DFT results

HSE06 on r2SCAN+rVV10 geometries predicts that the (110)-oriented 180° domain wall in tetragonal BaTiO₃ (at -2.5% biaxial strain across the polar axis) (remark: not checked against measurements) has a theoretical band gap (of a single domain, on the supercell's k-mesh) of 3.46 eV, a theoretical band gap (with the walls, on the supercell's k-mesh) of 3.44 eV, a valence band edge relative to a single domain's of 0.00 eV and a conduction band edge relative to a single domain's of -0.02 eV.
PBEsol ΔSCF on r2SCAN+rVV10 geometries gives an N atom (bonded to 2 C and Mo; N-C 1.45 to 1.46 Å, N-Mo 2.00 Å) of intact adsorbed Mo(NMe2)4 on Ru(0001) slab with an ordered (2×2) overlayer of O adatoms in threefold hcp positions (¼ monolayer) (coverage 0.99 per nm²) (remark: not checked against measurements; partly dissociated, with a bond stretched by over 18%) a core-level N 1s binding-energy shift (relative to N bonded to 2 C and Mo in gaseous Mo(NMe2)4, after adding the adsorbate-free surface's work function) of 0.09 eV.
PBEsol on r2SCAN+rVV10 geometries predicts that a zero-bias junction of FE Hf₀.₅Zr₀.₅O₂(111) (Pca2_1) with W-terminated WN(0001) on both sides (6 cation planes thick, ordered alloy, NiAs-type WN strained to fit the film, abrupt single-domain model, polarization counted from cubic fluorite) (remark: the same calculation in HSE06 missed its lab check) has an electron barrier (interface that the polarization points away from) of 1.14 eV, an electron barrier (interface that the polarization points toward) of 1.71 eV, a hole barrier (interface that the polarization points away from) of 2.86 eV and a hole barrier (interface that the polarization points toward) of 2.29 eV.
PBEsol ΔSCF on HSE06 geometries predicts that an Al atom (bonded to 5 O at 1.76 to 1.90 Å; 4.4 Å from the defect's centre; 0.3 Å into the amorphous Al2O3 from the interface) at interstitial H (charge +1; 1.6 Å into the amorphous Al2O3 from the interface) in a stack of a-ZrO₂/a-Al₂O₃ stack (remark: atoms' shifts narrowly missed their lab check; one small model of the interface; the frozen core made Al's shifts 12% off in test molecules) has a core-level Al 2p binding-energy shift (relative to the same atom without the defect) of 0.23 eV, an initial-state part of the Al 2p shift (relative to the same atom without the defect) of 0.24 eV and a final-state (screening) part of the Al 2p shift (relative to the same atom without the defect) of -0.01 eV.
r2SCAN+rVV10//rev-vdW-DF2 predicts that the reaction TiI4* → TiI3* + I* on Si-terminated C54-TiSi2(111) (remark: the same calculation in rev-vdW-DF2 missed its lab check; the saddle has no imaginary mode on a rigid slab; the saddle is mainly another motion than the bond's breaking) has an activation barrier from the adsorbed reactant of 0.07 eV and an energy of the transition state relative to the gas-phase reactant of -1.37 eV.
RPBE//r2SCAN+rVV10 predicts that the reaction O-H* + (O)2HfCl2* → (O)3HfCl* + HCl (later ligand exchange; following O-H* + HfCl4 → O-HfCl3* + HCl and then O-H* + O-HfCl3* → (O)2HfCl2* + HCl; the grafted Hf is bonded to three O of the surface; one surface proton has also moved) on hydroxylated monoclinic HfO₂(001) with 7.6 bridging OH/nm² (1.06 nm² cell) (remark: r2SCAN+rVV10 missed its lab check on barriers; may be largely strain; the saddle may be that of another motion) has an activation barrier of 0.81 eV, a reverse barrier (from an intermediate) of 0.44 eV and an overall barrier (largest rise from any state to a later one, desorption included) of 0.81 eV.
harmonic transition-state theory on rev-vdW-DF2 predicts that the surface reaction chain-C6(ads) → CCCC(ads) + C2(ads) on the (110) surface of CoAl terminated by Al and Co (chain-C6: a chain of bare carbon atoms) (remark: this method missed its lab check on barriers; the program warned about an electronic state; the barrier may be too low, as DFT didn't follow the whole path) has a log10 of the backward rate constant in s⁻¹ (300 °C, per site at unit coverages) of 1.3.
r2SCAN+rVV10//rev-vdW-DF2 predicts that the elementary step CH₃NH* + * → CH₃N* + H* on RuAl(100) with Al termination (remark: not checked against measurements) has a reaction energy (each species adsorbed separately) of 0.77 eV.
LAK on r2SCAN geometries predicts that an O atom (bonded to 1 In and 2 Ga; 3.28 Å from the defect) at an O vacancy (charge 0; the missing O was bonded to 2 In, 1 Ga and 1 Zn; nearest metals Ga at 1.6 Å, In at 1.9 Å, Zn at 2.0 Å, In at 2.3 Å and In at 3.6 Å) in amorphous InGaZnO4 (cooled at 270 K/ps) (remark: such values missed their lab check; a learned potential made the glass) has a quadrupole coupling C_Q of ¹⁷O of 4.07 MHz.
rev-vdW-DF2 gives a 3-atom Mo cluster on monolayer MoS2 (lowest form found, unreacted with the surface) (remark: the same calculation in r2SCAN+rVV10 missed its lab check; rests on an intact structure that is metastable against reacting with the surface; the flat form isn't level) an energy to detach one atom as an isolated adatom of 2.73 eV.
optB88-vdW//rev-vdW-DF2 predicts that the loss of one H atom from adsorbed CHNH₂ to the Al/Ni-terminated NiAl(110) surface, leaving CHNH* and H* (remark: the same calculation in rev-vdW-DF2 missed its lab check) has an activation barrier from the adsorbed reactant of 1.04 eV.
HSE06 gives Ti adatom (on S face) on free-standing Janus 2H-WSSe monolayer (remark: such values missed their lab check) a transition level above valence band (+2/+1) of 0.39 eV, a transition level below conduction band (+2/+1) of 1.85 eV, a transition level relative to the vacuum level (+2/+1) of -5.42 eV, a transition level above valence band (+1/0) of 1.12 eV, a transition level below conduction band (+1/0) of 1.11 eV and a transition level relative to the vacuum level (+1/0) of -4.69 eV.
r2SCAN+rVV10 predicts that the reaction HCl(g) → HCl(surface, split or whole) on β-Si₃N₄(0001) (6.0 NH₂/nm², 6.0 NH/nm²) after uptake of 4.0 HCl/nm² (1.50 nm² cell) (remark: not checked against measurements) has a mean reaction energy (from zero up to this coverage) of -1.11 eV and a mean reaction energy (from 2.7 per nm² up to this coverage) of -0.91 eV.
HSE06 (partly with r2SCAN force constants) + T-matrix and Boltzmann transport predicts that substitutional Co on the In site (Co_In) in cubic In₂O₃ (S6-symmetric In site, neutral, 1e20 defects/cm³) (remark: the same calculation in r2SCAN missed its lab check) has a reduction of the lattice thermal conductivity at 300 K of 4.5 % and an added thermal resistivity at 300 K of 3.7 m K/kW.
r2SCAN + transition-state theory with r2SCAN vibrations gives Al on Hf's site paired with one Hf vacancy in Al3Hf in I4/mmm (D022 structure) (remark: this method missed its lab check on diffusion in compounds; its lowest form is 2 × Hf vacancy plus Al interstitial; an unusually large prefactor, for which the harmonic approximation is untested) a log10 of the defect's own diffusion coefficient in cm²/s at 300 °C (along c) of -40.7.
HSE06 on r2SCAN geometries gives an In atom (neighbours O at 2.04, 2.12, 2.13, 2.30, 2.36 and 2.38 Å; nearest metal Zn at 2.99 Å; 3.72 Å from the defect) at an O vacancy (charge +1; the missing O was bonded to 1 In and 3 Zn; nearest metals Zn at 1.9 Å, In at 1.9 Å, Zn at 2.3 Å, Zn at 2.5 Å and Zn at 3.5 Å) in amorphous 1:1:2 indium-gallium-zinc oxide (remark: not checked against measurements; a learned potential made the glass; this method's Ga and In couplings were 30 to 70% too small in two measured radicals; the isotropic part lacks core polarization; this form is never the stable one in HSE06) an isotropic ¹¹⁵In hyperfine coupling of 17.0 MHz, a principal ¹¹⁵In hyperfine value (smallest in size) of 15.4 MHz, a principal ¹¹⁵In hyperfine value (middle in size) of 16.0 MHz and a principal ¹¹⁵In hyperfine value (largest in size) of 19.6 MHz.
LAK on r2SCAN geometries gives an In atom (with a share of the trapped electrons; neighbours O at 2.16, 2.20, 2.30 and 2.37 Å; nearest metal In at 2.81 Å; 4.07 Å from the defect) at interstitial H (charge -1; as a hydroxyl; nearest metals In at 2.6 Å, In at 2.7 Å, In at 3.0 Å, In at 3.0 Å and In at 3.1 Å) in amorphous 3:1:2 indium-gallium-zinc oxide (remark: such values missed their lab check, which had only other elements; a learned potential made the glass; the structure isn't a minimum in HSE06; it may ionize in a larger cell; metals trap two of the electrons, and in HSE06 such forms are almost never as stable as charge +1; includes a lasting rearrangement of the glass) a quadrupole coupling C_Q of ¹¹⁵In of 264 MHz and a field-gradient asymmetry η of 0.85.
LDA + Kubo-Greenwood on PBEsol geometries predicts that antisite disorder in TaSi2 in P6222 (long-range order parameter 0.90, where 1 is ordered and 0 random, atoms at rest, averaged over directions) (remark: not checked against measurements) has a residual resistivity of 138 μΩ cm.
rev-vdW-DF2 gives Al(N(CH3)2)3Cl adsorbed on Al/Sc-terminated Al3Sc(111) a shortest bond from adsorbate N to surface Al of 2.11 Å, a Al-N bond length within the adsorbate of 1.93 Å, a C-N bond length within the adsorbate of 1.49 Å and a Al-Cl bond length within the adsorbate of 2.15 Å.
HSE06 ΔSCF on r2SCAN geometries gives a Zn atom (neighbours O at 1.93, 1.96, 1.99 and 2.00 Å; nearest metal Zn at 2.94 Å; 2.61 Å from the defect) at interstitial H (charge +1; as a hydroxyl; nearest metals Zn at 2.6 Å, In at 2.8 Å, Zn at 2.8 Å, In at 2.9 Å and Ga at 3.0 Å) in amorphous 5:1:3 indium-gallium-zinc oxide (remark: not checked against measurements; a learned potential made the glass; includes a lasting rearrangement of the glass; without the cell's charged background, about 0.2 eV higher per unit of positive charge) a core-level Zn 2p binding-energy shift (relative to its element's mean in the defect-free film) of 0.17 eV.
PBE0-D3(BJ)//ωB97X-D3(BJ) gives the gas-phase ion-pair formation e⁻ + NEtMe → C2H5⁻ + NMe⁺ (rearranged) + e⁻ (parent molecule: ethylmethylaminyl radical) (remark: not checked against measurements) a thermochemical threshold energy at 0 K of 11.08 eV.
ωB97X-D3(BJ) gives gaseous GeCl4⁻ (doublet, anion of: germanium tetrachloride) a zero-point energy of 0.113 eV, a lowest harmonic wavenumber of 71 cm-1 and a highest harmonic wavenumber of 370 cm-1.
harmonic transition-state theory on optB88-vdW//rev-vdW-DF2 gives the reaction CH4* → CH3* + H* on Co(0001) (remark: the same calculation in rev-vdW-DF2 missed its lab check on barriers) a log10 of the forward rate constant in s⁻¹ (200 °C) of 2.0, a log10 of the forward rate constant in s⁻¹ (300 °C) of 3.6, a log10 of the forward rate constant in s⁻¹ (400 °C) of 4.7, a log10 of the backward rate constant in s⁻¹ (300 °C, per site at unit coverages) of 5.2 and a log10 of the reaction probability per collision from the gas (300 °C) of -7.5.
HSE06 gives a Si dangling bond (backed by two Si and one O) with added F near the interface of HfO2/SiO2 on Si(001) (model 2) (0.6 Å into the Si from interface 4, the lower (001) face of Si against SiO2) (remark: one site in one model; the site was built around H, so may be tight; a lower structure may be missing; not checked against measurements) a binding energy (positive if bound) relative to interstitial F 6.6 Å into the Si (Fermi level at the VBM of Si) of 2.74 eV, a binding energy (positive if bound) relative to interstitial F 6.6 Å into the Si (Fermi level at mid-gap of Si) of 3.50 eV and a binding energy (positive if bound) relative to interstitial F 6.6 Å into the Si (Fermi level at the CBM of Si) of 3.55 eV.